- bare W(110), reaction HfCp(NMe2)3 → Hf(C5H5)(NMe2)2* + NMe2* (HfCp(NMe2)3 = (cyclopentadienyl)tris(dimethylamido)hafnium) at a full inhibitor layer of (dimethylamino)dimethyl(octyl)silane (bound by SiMe2(nOct)(NMe2) → SiC11H26N* + CH3*; 1.3 per nm²), 1.48 nm² cell, gas at 10 Pa: transition-state theory on optB88-vdW//r²SCAN+rVV10 (remark: not checked against measurements; an unconfirmed saddle; the inhibitors move aside, over an unknown barrier; the product can fall back, so it assumes a further step that takes 1 s; with estimated vibrations) base-10 logarithm of the per-site net rate in s⁻¹ at 150 °C, assuming no competing reactions -24.4, base-10 logarithm of the per-site net rate in s⁻¹ at 250 °C, assuming no competing reactions -23.5, base-10 logarithm of the per-site net rate in s⁻¹ at 350 °C, assuming no competing reactions -23.0
- clean TiN(100), bis(ethylcyclopentadienyl)ruthenium adsorbed on a full inhibitor layer of methanesulfonic acid (bound by MeSO3H → CH3SO3* + ½ H2; 5.6 per nm²), less one molecule per cell,, in-plane cell area 1.78 nm²: optB88-vdW//r²SCAN+rVV10 (remark: not checked against measurements) molecular E_ads, negative for exothermic adsorption -1.06 eV